An O atom (bonded to 2 Ga and 1 Zn; 3.84 Å from the defect) at an O vacancy (charge 0; the missing O was bonded to 2 Ga and 1 Zn; nearest metals Ga at 1.2 Å, Ga at 1.6 Å, Zn at 2.1 Å, Zn at 2.8 Å and Ga at 3.2 Å) in amorphous Ga-Zn-O with Ga:Zn = 1:1 was studied in r²SCAN (remark: such values missed their lab check; a learned potential made the glass), where its ¹⁷O quadrupolar coupling constant C_Q equals 5.71 MHz and its EFG asymmetry parameter η equals 0.67.

Within LAK on r²SCAN geometries, an O atom (bonded to 1 In, 1 Ga and 1 Zn; 2.54 Å from the defect) at an O vacancy holding two H (charge 0; as two H on metals; the missing O was bonded to 2 In, 1 Ga and 1 Zn; nearest metals Zn at 1.7 Å, Ga at 2.0 Å, In at 2.8 Å, In at 2.8 Å and In at 3.2 Å) in a-In–Ga–Zn–O with cation ratio In:Ga:Zn = 3:2:1 (remark: such values missed their lab check; a learned potential made the glass; includes a lasting rearrangement of the glass) is found to have a ¹⁷O quadrupolar coupling constant C_Q of 3.27 MHz.

An O atom (bonded to 1 In and 2 Ga; to 2 In and 2 Ga without the defect; 2.77 Å from the defect) at interstitial H (charge -1; as a hydroxyl; nearest metals Ga at 2.3 Å, Ga at 2.3 Å, Ga at 2.7 Å, In at 2.8 Å and In at 2.9 Å) in a-In–Ga–Zn–O with cation ratio In:Ga:Zn = 2:3:1 was studied in r²SCAN (remark: such values missed their lab check; a learned potential made the glass; metals trap two of the electrons, and in HSE06 such forms are almost never as stable as charge +1), where its ¹⁷O quadrupolar coupling constant C_Q equals 4.44 MHz and its EFG asymmetry parameter η equals 0.33.

Within LAK on r²SCAN geometries, an O atom (bonded to 3 Ga; 2.94 Å from the defect) at an O vacancy (charge 0; the missing O was bonded to 3 Ga; nearest metals Ga at 2.2 Å, Ga at 2.3 Å, Ga at 2.3 Å, Zn at 2.8 Å and Ga at 3.1 Å) in a-In–Ga–Zn–O with cation ratio In:Ga:Zn = 1:4:1 (remark: such values missed their lab check; a learned potential made the glass; includes a lasting rearrangement of the glass) is found to have a ¹⁷O quadrupolar coupling constant C_Q of 5.94 MHz.